Simulation summary

compound	case	method	remark	result
hydrogen-terminated Ge(001)-2×1 surface	reaction AsH3(g) + H* → AsH2* + H2(g) (exchange with a surface group; the two bonds swap partners) at a surface Sn atom next to Ge, periodic surface cell, 2.56 nm²	ωB97M-V//r²SCAN+rVV10	not checked against measurements	adsorption energy before reaction (negative if bound) -0.25 eV; reaction energy (from the separated reactants to the separated products) -0.59 eV; reaction energy (from the separated reactants to the adsorbed products, before desorption) -0.67 eV; desorption energy of the gaseous product 0.09 eV
Si diffusion along the Σ5 (310)[001] symmetric tilt grain boundary in fcc Ir	-	RPBE	the same calculation in r2SCAN missed its lab check	energy of the substitutional Si above the most stable state of Si there 0.05 eV; energy of the pair of substitutional Si and a vacancy on Ir sites above the most stable state of Si there 1.15 eV; energy of the Si interstitial or interstitialcy above the most stable state of Si there 0.00 eV